Calculated properties

Calculations on the reaction AcOH → OAc* + H* (by O-H scission; AcOH = acetic acid) on W (110), bare (slab cell with a surface area of 1.13 nm²) with r²SCAN+rVV10 (remark: this method missed its lab check on barriers) yield a transition-state level, with the zero of energy at the separated reactants of -1.13 eV. Calculations on the reaction HfCp(NMe2)3 → C11H22HfN3* + H* (by C-H scission; HfCp(NMe2)3 = (cyclopentadienyl)tris(dimethylamido)hafnium) at a full inhibitor layer of 2,2,6,6-tetramethyl-3,5-heptanedione (enol) (bound by Hthd → C11H19O2* + ½ H2; 1.3 per nm²), less one molecule per cell, on bare Cu(111) (1.48 nm² cell) with r²SCAN+rVV10 (remark: not checked against measurements; the inhibitors move aside, over an unknown barrier) yield a transition-state level, with the zero of energy at the separated reactants of -0.73 eV, an activation energy from the adsorbed state of 0.70 eV and an inhibitor-induced shift in transition-state energy (inhibited minus uninhibited surface, each at its best site) of -0.08 eV. With r²SCAN+rVV10, we obtain for the reaction O-H* + MoF6 → O-MoF5* + HF on OH-covered Cu2O(100) (5.6 bridging OH per nm²), a model for native Cu oxide (slab cell with a surface area of 1.43 nm²) (remark: this method missed its lab check on barriers; a spin crossing wasn't calculated) a transition-state level, with the zero of energy at the separated reactants of -1.12 eV. With HSE06-D3(BJ)//r²SCAN+rVV10, we obtain for the reaction O-H* + Hf(NO3)4 → O-Hf(NO3)3* + HNO3 on β-Si3N4(0001) with 6.0 OH and 6.0 NH per nm² (1.50 nm² cell) (remark: r2SCAN+rVV10 missed its lab check on barriers; the slab has a lower form) a transition-state level, with the zero of energy at the separated reactants of -0.61 eV.